We ran HSE06 on Si-site B adjacent to Si-site B in zircon-type hafnium silicate (charge -1, spin 1/2, about C1 symmetry, nucleus: O with 1 B at 1.50 Å and 2 Hf at 2.08 to 2.22 Å, 2.86 Å from the atom with the most spin) (remark: this charge is never the stable one) and found that its ¹⁷O isotropic hyperfine coupling constant is -4.26 MHz, its ¹⁷O anisotropic hfi parameter (A∥ − a)/2 is -4.94 MHz, its ¹⁷O quadrupole coupling constant is -3.65 MHz, its EFG asymmetry parameter η is 0.75, its atomic spin population (Voronoi partitioning) is 0.026 electrons and its site-projected net spin of s character (PAW sphere) is 0.001 electrons.